r²SCAN+rVV10 run on bare anatase TiO2(101), C atom (bonded to 3 H and C; one of 2 alike) of intact adsorbed iPrOH, coverage 0.86 per nm² finished: C-H bond distance = 1.09 Å, internuclear distance of the carbon-carbon bond = 1.51 Å, height relative to the topmost heavy atom of the surface before adsorption = 2.7 Å
DFT-r2SCAN run on interstitial H in amorphous SnO2, 156-atom sample no. 2, Fermi level at the conduction band minimum, against ½H2 (remark: a learned potential made the glass; not checked against measurements) finished: min. E_f over sites (charge state +1) = -2.02 eV, minimum E_form over sites (q = -1, non-hydride structures omitted at q = -1) = 0.81 eV
r²SCAN+rVV10 run on clean Rh(111), band of the Rh-O stretch of O bonded to Mo and Rh (2 modes per cell) at the reacting site after the step MoO2Cl2 → MoO2Cl* + Cl*, cell area 1.0 nm² (remark: such values missed their lab check in r2SCAN+rVV10; the product may have lower forms) finished: harmonic frequency ω of the band's lowest-frequency mode = 347 cm⁻¹, upper end of the band's harmonic frequency range = 375 cm⁻¹
ωB97M-V/C-PCM//B3LYP-D4 run on aqueous-phase Si–O bond scission in the SiO2 model cluster SiF3-OSiH3 by H2O with the assistance of H2PO4⁻, 3 additional explicit water molecules, 1 M etchant, associative mechanism (remark: this method missed its lab check) finished: ΔGPC relative to isolated reactants (T = 25 °C) = -4.1 kJ mol⁻¹
binary-encounter-Bethe (BEB) theory on G0W0 levels//ωB97X-D3(BJ) run on gaseous NH2, name: amino radical (remark: this method missed its lab check) finished: σ_max (total electron-impact ionization) = 2.68 Å²
HISS run on an In vacancy with added 2 H near the interface of amorphous HfO2 on amorphous In2O3, 3.0 Å into the amorphous In2O3 from interface 1 (remark: one site in one model; the glass itself may hold the carrier; includes a wider rearrangement of the stack; the same calculation in HSE06 missed its lab check) finished: (+1/-1) charge transition level above the VBM of amorphous In2O3 = 2.41 eV
a collision-limit estimate on PBE0-D3(BJ) with Lindemann falloff run on gas-phase reaction CH2CCHNCH2 → CH2CCH + CH2N (remark: not checked against measurements) finished: log10 of an upper bound on the rate constant in s⁻¹ at 300 °C, in 100 Pa of N2 = -6.3
r²SCAN+rVV10 run on slab of hexagonal wurtzite Ga0.67Sc0.33N(0001) in contact on both sides with the Ti-terminated surface of short-circuited TiB2(0001) electrodes, 8 cation planes thick, ordered alloy with zigzag chains of the rarer cation, AlB2-type TiB2 strained to fit the film, single domain, planes counted from the interface that the polarization points away from (remark: not checked against measurements; the electrode is strained by up to 5.3%; an interface reacted) finished: out-of-plane component of the cation–anion relative polar displacement for cation layer 1 = 1.11 Å, out-of-plane component of the cation–anion relative polar displacement for cation layer 2 = 0.59 Å, out-of-plane component of the cation–anion relative polar displacement for cation layer 3 = 0.58 Å, out-of-plane component of the cation–anion relative polar displacement for cation layer 4 = 0.59 Å, out-of-plane component of the cation–anion relative polar displacement for cation layer 5 = 0.61 Å, out-of-plane component of the cation–anion relative polar displacement for cation layer 6 = 0.62 Å